Computed values

CaIn3Ge4 (Im-3m) by DFT-r2SCAN → magnetization M 0.0 μB/atom
LaYCrO6 (Cc) by DFT-r2SCAN → magnetization M 0.0 μB/atom
MoMnP (Pnma) by DFT-r2SCAN → magnetization M 0.0 μB/atom
Li4Pb3Ni3Nb2O16 (Cm) by r²SCAN+U (remark: the magnetic order is undecided) → magnetization M 0.1 μB/atom
CoI2O8 (Ama2) by r²SCAN+U (remark: the magnetic order is undecided) → magnetization M 0.1 μB/atom
LiCo₅Mn₆Si₁₂N₂₄ (P1) by DFT-r2SCAN → magnetization M 0.1 μB/atom
Y(C₂N₃)(CN₂) (Pnma) by r²SCAN+rVV10 → magnetization M 0.0 μB/atom
HgZnAs4 (C2) by r²SCAN+rVV10 → magnetization M 0.0 μB/atom
YPdRuO₅ (Pbam) by DFT-HSE06 → magnetization M 0.0 μB/atom
PaRu₃B (Pm3̄m) by DFT-r2SCAN → magnetization M 0.0 μB/atom
BaLaO₂ (P3̄m1) by DFT-r2SCAN → magnetization M 0.0 μB/atom
Mg₂HgO₃ (Pmmn) by r²SCAN+rVV10 → magnetization M 0.0 μB/atom